At the r2SCANh level, Cu3 Li5 S4 (Pm, No. 6) shows a formation energy of -1.04 eV per atom.

According to r2SCAN+rVV10, Br1 N1 U1 (I4/mmm, No. 139) has a formation energy of -1.80 eV per atom.

At the r²SCAN level, Ca1 Mn2 N2 (P4<sub>2</sub>/nmc, No. 137) shows a formation energy of -0.76 eV per atom.

At the r²SCAN level, H4 Na3 Rh1 (Immm, No. 71) shows a formation energy of -0.32 eV per atom.

According to r2SCANh, α-NaFeO2-type SrHfN<sub>2</sub> has a formation energy of -1.60 eV per atom.

According to r²SCAN, F2 O1 Pb2 (P4<sub>2</sub>/nmc, No. 137) has a formation energy of -2.05 eV per atom.

At the GGA-PBE level, K1 Mg1 Na1 Te2 (Ima2, No. 46) shows a formation energy of -0.96 eV per atom.

According to r²SCAN, Nb5Se2 (I4/mmm) has a formation energy of -0.52 eV per atom.